First-principles data

A surface Zn atom (bonded to 3 O, and to As of the adsorbate; 1.6 Å below the adsorbate-free surface's top heavy atom) beside intact adsorbed AsH3 on pristine surface of amorphous InGaZnO4 (coverage = 0.86/nm2) was studied in PBEsol ΔSCF on r2SCAN+rVV10 geometries (remark: its lab check passed, but had no case like this; one small patch, and a learned potential made the glass), where its core-level Zn 2p3/2 binding-energy shift (relative to the substrate's own line) equals 0.56 eV.
Within a collision-limit estimate on ωB97M(2)//PBE0-D3(BJ), the gas-phase reaction WHCl5 → WCl5 + H (remark: not checked against measurements; spin-orbit coupling is treated only roughly) is found to have a log10 of an upper bound on the high-pressure rate constant in s⁻¹ (200 °C) of 0.6, a log10 of an upper bound on the high-pressure rate constant in s⁻¹ (300 °C) of 3.3 and a log10 of an upper bound on the high-pressure rate constant in s⁻¹ (400 °C) of 5.2.
Within PBE0-D3(BJ), the gas-phase reaction Ge(NEtMe)4 + H2O → Ge(NEtMe)3(OH) + HNEtMe (remark: not checked against measurements) is found to have a reaction enthalpy at 298 K of -17.3 kJ/mol and a reaction entropy at 298 K and 1 bar of 61 J/(mol K).
SiClF2* → SiClF* + F* on the Si-terminated tetragonal MoSi2(112) surface was studied in r2SCAN+rVV10//rev-vdW-DF2 (remark: not checked against measurements), where its reaction energy (each species adsorbed separately) equals -0.13 eV.
CH3C(C)CH3* → CH3C(C)CH2* + H* on Mo(110) was studied in harmonic transition-state theory on RPBE//rev-vdW-DF2, where its log10 of the forward rate constant in s⁻¹ (200 °C) equals 7.6, its log10 of the forward rate constant in s⁻¹ (300 °C) equals 8.5, its log10 of the forward rate constant in s⁻¹ (400 °C) equals 9.1 and its log10 of the backward rate constant in s⁻¹ (300 °C, per site at unit coverages) equals 4.1.
Within r²SCAN, silver at the cobalt position in CaF2-type CoSi2 (remark: not checked against measurements) is found to have a relaxation volume of 11.7 Å³, a slope of the formation energy with tensile biaxial strain in the (001) plane of -115 meV/% and a slope of the formation energy with tensile strain under uniaxial stress along [100] of -36 meV/%.
Within HSE, interstitial H in diamond cubic Si in Fd-3m (charge 0, spin 1/2, about D3d symmetry, nucleus: Si with 1 H at 1.62 Å and 3 Si at 2.32 Å, with the most spin, mean of 2 alike) (remark: this charge is never the stable one; probably depends on the cell's size; the isotropic part lacks core polarization) is found to have a principal ²⁹Si hyperfine value (smallest in size) of -74.4 MHz, a principal ²⁹Si hyperfine value (middle in size) of -74.4 MHz and a principal ²⁹Si hyperfine value (largest in size) of -142 MHz.
Within HSE06 ΔSCF, an N atom (bonded to 3 Ga at 1.91 to 2.00 Å and 1 Al at 1.92 Å; 2.4 Å from the defect's centre; 0.7 Å into the GaN from the interface at the N face (000-1) of GaN) at interstitial H (charge -1; 2.2 Å into the GaN from the interface at the N face (000-1) of GaN) in a stack of Al2O3 on (0001) GaN (remark: atoms' shifts narrowly missed their lab check; one small model of the interface; the glass has partly ordered) is found to have a core-level N 1s binding-energy shift (relative to the same atom without the defect) of -0.85 eV.
monoclinic (P21/c) ZrO2 with Sc on 12.5% of the cation sites and Ta on 12.5% of the cation sites (stress-free, one quasi-random Zr24Sc4Ta4O64 cell) was studied in HSE, where its mean static permittivity (at fixed strain) equals 19.7, its lowest principal static permittivity (at fixed strain) equals 16.4, its middle principal static permittivity (at fixed strain) equals 20.4 and its highest principal static permittivity (at fixed strain) equals 22.4.
gaseous InEt3 (name: triethylindium) was studied in binary-encounter-Bethe (BEB) theory on Hartree-Fock orbitals with an ωB97M-V threshold (remark: not checked against measurements), where its total electron-impact ionization cross section at 70 eV equals 21.6 Å², its total electron-impact ionization cross section at 100 eV equals 20.9 Å², its total electron-impact ionization cross section at 200 eV equals 16.7 Å², its total electron-impact ionization cross section at 500 eV equals 9.84 Å² and its total electron-impact ionization cross section at 1000 eV equals 6.00 Å².
the aqueous cleavage of the Si-O bond of SiF3-OGe(OH)3 (a cluster model of SiGe's oxide) by HF (3 further explicit waters, etchant at 1 mol/L, an alternative to the lowest path found, associative path) was studied in ωB97M-V/SMD//B3LYP-D4 (remark: this method missed its lab check; the vibrations don't confirm a saddle), where its Gibbs energy barrier at 25 °C (largest rise from the reactants or any minimum reached first) equals 32.6 kJ/mol.
Within RPBE on r2SCAN+rVV10 geometries, a slab of Pca2_1 ZrO2(111) in contact on both sides with the V face of short-circuited VN(111) electrodes (6 cation layers, rock-salt VN strained to match the film, abrupt interfaces, single domain, polarization referenced to cubic fluorite) (remark: the same calculation in r2SCAN+rVV10 missed its lab check; the electrode is strained by up to 6.5%; an electrode reconstructed; includes any change in the interface's bonding) is found to have a change in the electron barrier on polarization switching (pointing away from the electrode minus toward it) of -0.29 eV.
interstitial O in amorphous In-Ga-O with an In/Ga atomic ratio of 1/5 (at a site where it rests at charge 0 as a peroxide ion, with O bonded to Ga at 1.88 Å, In at 2.13 Å, and O bonded to Ga at 1.86 Å) was studied in HSE (remark: a learned potential made the glass; not checked against measurements, and a related check on crystals missed; one site in one model; includes a lasting rearrangement of the glass), where its transition level above valence band (0/-2) equals 1.82 eV.
Within LAK + Landauer transport, the asymmetric 46.4° grain boundary (12 -11 5)/(16 -3 -5) (Σ29) in fcc Al (remark: the same calculation in r2SCAN missed its lab check; a lower structure may exist) is found to have a specific resistance of 0.323 fΩ m², a mean electron reflection probability (incident from the (12 -11 5) grain) of 29.5 %, a mean electron reflection probability (incident from the (16 -3 -5) grain) of 32.4 % and a Landauer conductance per area of 0.9588 ×10¹⁵ S/m².
the dissociative attachment process e + TiH2Cl → Cl⁻ + TiH2 in the gas phase was studied in r2SCAN-D4//ωB97X-D3(BJ) (remark: not checked against measurements), where its thermochemical threshold energy at 0 K equals 1.23 eV.
Within GGA-PBEsol, polar orthorhombic Hf0.5Zr0.5O2 (space group 29) with cation-site Ba at 3.12% and compensating O vacancies on 1.56% of the O sublattice (film orientation (001), +1% biaxial strain, Zr16Hf15BaO63 simulation cell, one quasi-random structure) (remark: not checked against measurements) is found to have a lattice constant a of 5.315 Å, a lattice constant b of 5.088 Å and a lattice constant c of 5.052 Å.
The nickel interstitial in m-HfO2 (defect charge +2, concentration 1e20 cm⁻³, carrier-phonon scattering not included) was studied in HSE06 (partly with r2SCAN force constants) + T-matrix and Boltzmann transport (remark: the same calculation in r2SCAN missed its lab check on dopants that give free carriers; the defect's scattering is probably a little low; the host's anharmonic force constants fit less well than usual), where its mean phonon-defect scattering rate (1.5 THz) equals 3.0 ns⁻¹, its mean phonon-defect scattering rate (2 THz) equals 7.9 ns⁻¹, its mean phonon-defect scattering rate (3 THz) equals 39 ns⁻¹, its mean phonon-defect scattering rate (4 THz) equals 71 ns⁻¹, its mean phonon-defect scattering rate (6 THz) equals 120 ns⁻¹ and its mean phonon-defect scattering rate (8 THz) equals 93 ns⁻¹.
Within r²SCAN, rhenium on a lattice site in face-centered cubic Au (remark: the same calculation in PBEsol missed its lab check) is found to have an isotropic principal value of the elastic dipole (positive if it expands the crystal) of -1.5 eV.
Within optB88-vdW//r2SCAN+rVV10, the reaction O-H* + Mo(C6H6)2 → O-Mo(C6H6)(C6H6·H)* on Cu2O(100) with 5.6×10¹⁴ cm⁻² bridging OH (copper native oxide model) (simulation cell cross-section 1.43 nm²) (remark: r2SCAN+rVV10 missed its lab check on barriers; a lower path may exist) is found to have an activation barrier (from the adsorbed state) of 1.54 eV.
Within RPBE-D3//r2SCAN+rVV10, atomic O adsorbed on diamond(100)-(2×1), with one H on each dimer atom (coverage 0.99 per nm², reacted: OH (with H from the surface, on C)) (remark: not checked against measurements) is found to have a reactive adsorption energy from the gas (negative if exothermic) of -4.38 eV and a reactive adsorption energy (against half a free O2 molecule) of -1.49 eV.
An O atom (bonded to 2 Ga and 1 Zn; 2.83 Å from the defect) at interstitial H (charge +1; as a hydroxyl; nearest metals Ga at 2.4 Å, Ga at 2.5 Å, Ga at 2.8 Å, Ga at 2.8 Å and In at 3.2 Å) in amorphous mixed oxide of indium, gallium and zinc in the atomic proportions 2:3:1 was studied in r²SCAN (remark: such values missed their lab check; a learned potential made the glass), where its quadrupole coupling C_Q of ¹⁷O equals 6.39 MHz and its field-gradient asymmetry η equals 0.23.
Within ωB97M-V//ωB97X-D3(BJ), the gas-phase dissociative ionization e⁻ + TaCl5(PH3) → TaCl4(PH3) + Cl⁺ + 2 e⁻ (remark: not checked against measurements) is found to have a thermochemical threshold energy at 0 K of 16.53 eV.
aqueous H2O2 oxidation of the Si–H bond in the SiGe model cluster SiH2(GeH3)–H (1 M etchant, +3 explicit H2O, multi-step oxidation) was studied in DLPNO-CCSD(T)/CBS//B3LYP-D4 plus ωB97M-V/SMD solvation (remark: this method missed its lab check), where its Gibbs energy barrier at 25 °C (largest rise from the reactants or any minimum reached first) equals 140.9 kJ/mol and its log10 of the Eyring rate per bond in s⁻¹ (25 °C, 1 mol/L of etchant) equals -11.9.
antifluorite Rh2P (single-crystalline, (111) top surface, I ∥ [10-1], specularity parameter p = 0 at all surfaces) was studied in r2SCAN + a Boltzmann size-effect model (remark: not checked against measurements; its bulk resistivity comes from a calculation that missed its lab check), where its thin-film resistivity at 295 K (5 nm thick) equals 12.0 μΩ cm, its thin-film resistivity at 295 K (10 nm thick) equals 8.28 μΩ cm and its thin-film resistivity at 295 K (20 nm thick) equals 6.14 μΩ cm.